LAK on r2SCAN geometries gives an In atom (bonded to 4 O; to 5 O without the defect; 2.51 Å from the defect) at an O vacancy holding one H (charge +1; as H on metal; the missing O was bonded to 3 In and 1 Ga; nearest metals Ga at 1.9 Å, In at 2.5 Å, In at 2.5 Å, In at 2.6 Å and Ga at 3.3 Å) in low-density a-InGaZnO4 (ρ = 5.53 g/cm³) (remark: such values missed their lab check, which had only other elements; a learned potential made the glass) a ¹¹⁵In quadrupolar coupling constant C_Q of 196 MHz.

DFT-r2SCAN predicts that an In atom (bonded to 5 O; 2.53 Å from the defect) at interstitial H (charge +1; as a hydroxyl; nearest metals Zn at 2.3 Å, Zn at 2.4 Å, Zn at 2.4 Å, In at 2.5 Å and Ga at 3.0 Å) in amorphous indium gallium zinc oxide with an atomic ratio of In:Ga:Zn = 4:2:3 (remark: such values missed their lab check, which had only other elements; a learned potential made the glass) has a ¹¹⁵In quadrupolar coupling constant C_Q of -160 MHz and an EFG tensor asymmetry of 0.69.

LAK on r2SCAN geometries gives an In atom (bonded to 4 O at 1.99 to 2.17 Å) in amorphous indium gallium zinc oxide with an atomic ratio of In:Ga:Zn = 3:2:1 (defect-free, quenched sample 2) (remark: such values missed their lab check, which had only other elements; a learned potential made the glass) a ¹¹⁵In quadrupolar coupling constant C_Q of -338 MHz.

HSE06 on r2SCAN geometries predicts that an In atom (bonded to 6 O; 3.65 Å from the defect) at an O vacancy (charge 0; the missing O was bonded to 4 In; nearest metals In at 1.9 Å, In at 2.1 Å, In at 2.3 Å, In at 2.3 Å and In at 3.4 Å) in amorphous indium gallium zinc oxide with an atomic ratio of In:Ga:Zn = 10:1:1 (remark: such values missed their lab check, which had only other elements; a learned potential made the glass) has a ¹¹⁵In quadrupolar coupling constant C_Q of 162 MHz.

LAK on r2SCAN geometries predicts that an In atom (bonded to 4 O; to 5 O without the defect; 3.29 Å from the defect) at interstitial H (charge +1; as a hydroxyl; nearest metals In at 2.7 Å, In at 2.8 Å, In at 3.1 Å, In at 3.2 Å and In at 3.2 Å) in amorphous In2O3 (remark: such values missed their lab check, which had only other elements; a learned potential made the glass; includes a lasting rearrangement of the glass) has a ¹¹⁵In quadrupolar coupling constant C_Q of -227 MHz.

DFT-r2SCAN gives an In atom (bonded to 5 O at 2.06 to 2.38 Å) in amorphous In-Ga-Zn oxide (In:Ga:Zn = 3:1:1) (defect-free, quenched sample 1) (remark: such values missed their lab check, which had only other elements; a learned potential made the glass) a ¹¹⁵In quadrupolar coupling constant C_Q of 220 MHz and an EFG tensor asymmetry of 0.86.

DFT-r2SCAN predicts that an In atom (bonded to 6 O; 3.77 Å from the defect) at an O vacancy holding two H (charge +2; as one H on metal and a hydroxyl; the missing O was bonded to 3 In and 1 Zn; nearest metals Zn at 1.9 Å, In at 2.1 Å, In at 2.2 Å, In at 2.4 Å and In at 3.6 Å) in amorphous indium gallium zinc oxide with an atomic ratio of In:Ga:Zn = 4:1:1 (remark: such values missed their lab check, which had only other elements; a learned potential made the glass) has a ¹¹⁵In quadrupolar coupling constant C_Q of -334 MHz and an EFG tensor asymmetry of 0.56.

HSE06 on r2SCAN geometries gives an In atom (bonded to 6 O at 2.12 to 2.28 Å) in amorphous In-Ga mixed oxide with a molar In-to-Ga ratio of 1:2 (defect-free, quenched sample 1) (remark: such values missed their lab check, which had only other elements; a learned potential made the glass) a ¹¹⁵In quadrupolar coupling constant C_Q of 165 MHz.

LAK on r2SCAN geometries predicts that an In atom (bonded to 6 O; 3.87 Å from the defect) at an O vacancy holding two H (charge 0; as two H on metals; the missing O was bonded to 2 Ga and 1 Zn; nearest metals Ga at 1.9 Å, Zn at 1.9 Å, Ga at 2.2 Å, Ga at 2.8 Å and In at 3.6 Å) in amorphous indium gallium zinc oxide with an atomic ratio of In:Ga:Zn = 2:1:1 (remark: such values missed their lab check, which had only other elements; a learned potential made the glass; includes a lasting rearrangement of the glass; the sign means little, as η is near 1) has a ¹¹⁵In quadrupolar coupling constant C_Q of 138 MHz.

LAK on r2SCAN geometries gives an In atom (with a share of the trapped electrons; neighbours O at 2.11, 2.15, 2.16, 2.28 and 2.41 Å; nearest metal In at 2.98 Å; 2.26 Å from the defect) at an O vacancy holding one H (charge -1; as H on metal; the missing O was bonded to 4 In; nearest metals In at 1.9 Å, In at 2.0 Å, In at 2.3 Å, In at 2.3 Å and Ga at 3.5 Å) in amorphous In-Ga-Zn oxide (In:Ga:Zn = 3:1:2) (remark: such values missed their lab check, which had only other elements; a learned potential made the glass; metals trap two of the electrons, and in HSE06 such forms are almost never as stable as charge +1) a ¹¹⁵In quadrupolar coupling constant C_Q of 266 MHz and an EFG tensor asymmetry of 0.21.

HSE06 on r2SCAN geometries gives an In atom (bonded to 5 O; 3.72 Å from the defect) at an O vacancy holding two H (charge +2; as one H on metal and a hydroxyl; the missing O was bonded to 3 In; nearest metals In at 1.8 Å, In at 2.2 Å, In at 2.3 Å, In at 3.7 Å and In at 3.7 Å) in amorphous In-Ga mixed oxide with a molar In-to-Ga ratio of 3:1 (remark: such values missed their lab check, which had only other elements; a learned potential made the glass) a ¹¹⁵In quadrupolar coupling constant C_Q of 138 MHz.

HSE06 on r2SCAN geometries gives an In atom (bonded to 5 O; to 4 O without the defect; 1.88 Å from the defect) at an O vacancy (charge +2; the missing O was bonded to 3 In; nearest metals In at 1.9 Å, In at 2.1 Å, In at 2.6 Å, Zn at 2.9 Å and Zn at 3.3 Å) in amorphous In-Zn mixed oxide with a molar In-to-Zn ratio of 1:1 (remark: such values missed their lab check, which had only other elements; a learned potential made the glass) a ¹¹⁵In quadrupolar coupling constant C_Q of 377 MHz.

LAK on r2SCAN geometries predicts that an In atom (bonded to 5 O; 3.41 Å from the defect) at an O vacancy (charge +2; the missing O was bonded to 2 In and 1 Ga; nearest metals Ga at 2.2 Å, In at 2.5 Å, In at 2.6 Å, Ga at 3.1 Å and In at 3.4 Å) in amorphous In-Ga-Zn oxide (In:Ga:Zn = 1:4:1) (remark: such values missed their lab check, which had only other elements; a learned potential made the glass; the sign means little, as η is near 1) has a ¹¹⁵In quadrupolar coupling constant C_Q of -162 MHz.